[DFT-PBE] cubic spinel ZnIn2O4, +2% strain along [111], no Poisson relaxation: E(ε) − E(0) = 3.336 meV/atom, stress along the uniaxial loading direction (positive for tension) = 4.356 GPa
[MACE-MPA-0 (machine-learned potential)] 14H-SiC (P3m1, trigonal), (0001)-plane biaxial strain: +0.8%: E(ε) − E(0) = 2.393 meV/atom, average in-plane stress (σ_xx + σ_yy)/2 (tensile > 0) = 4.487 GPa
[DFT-PBE] Al3NP2 (P3m1), +1.5% biaxial strain in the (0001) plane: E(ε) − E(0) = 4.581 meV/atom, average in-plane stress (σ_xx + σ_yy)/2 (tensile > 0) = 2.814 GPa
[PET-OMAD-S (machine-learned potential)] PbSi3CGe3 (Pmm2), +2% biaxial strain in the (100) plane: E(ε) − E(0) = 5.024 meV/atom, average in-plane stress (σ_xx + σ_yy)/2 (tensile > 0) = 1.999 GPa
[PET-OMAD-S (machine-learned potential)] trigonal SiO2 (P3121, trigonal), (0001)-plane biaxial strain: +2.4%: E(ε) − E(0) = 3.657 meV/atom, average in-plane stress (σ_xx + σ_yy)/2 (tensile > 0) = 1.798 GPa
[CHGNet 0.3.0 (machine-learned potential)] monoclinic PtPdGeSi (P21/m, monoclinic), (100)-plane biaxial strain: -1%: E(ε) − E(0) = 0.920 meV/atom, average in-plane stress (σ_xx + σ_yy)/2 (tensile > 0) = -0.814 GPa
[PET-OMAD-S+D3(BJ) (machine-learned potential)] monoclinic MgZrTa2O8 (Cm, monoclinic), (001)-plane biaxial strain: +2%: E(ε) − E(0) = 8.275 meV/atom, average in-plane stress (σ_xx + σ_yy)/2 (tensile > 0) = 5.377 GPa
[PET-OMat-S (machine-learned potential)] wurtzite CdO (P63mc, hexagonal), (11-20) biaxial strain, ε_∥ = +2%, ε_⊥ = 0: E(ε) − E(0) = 7.823 meV/atom, average in-plane stress (σ_xx + σ_yy)/2 (tensile > 0) = 3.531 GPa